{"formula": "Sn₂Cu₄Sr(100) surface", "sg": "I4/mcm", "xc": "PBEsol", "surface energy [J/m²]": 0.97}
{"formula": "ordered Ga₀.₅Al₀.₅As₀.₅P₀.₅(101̄1) surface", "sg": "R3m", "xc": "r²SCAN", "remark": "may be polar", "surface energy [J/m²]": 1.09}
{"formula": "YMoB4", "sg": "Pbam", "case": "(041) surface", "xc": "r²SCAN", "surface energy [J/m²]": 2.48}
{"formula": "FeRh6In3", "sg": "P21/m", "case": "(20-1) surface", "xc": "r²SCAN", "surface energy [J/m²]": 1.70}
{"formula": "NiZrGe₂(103) surface", "sg": "P4/nmm", "xc": "r²SCAN", "surface energy [J/m²]": 1.55}
{"formula": "K5BaTaP4", "sg": "Cc", "case": "(110) surface", "xc": "r²SCAN", "remark": "may be polar", "surface energy [J/m²]": 0.38}
{"formula": "Ti₂Hf(112̄2) surface", "sg": "P6/mmm", "xc": "r²SCAN", "surface energy [J/m²]": 2.08}
{"formula": "Zr₂SiAsPo₂(001) surface", "sg": "P4̄m2", "xc": "r²SCAN", "surface energy [J/m²]": 0.06}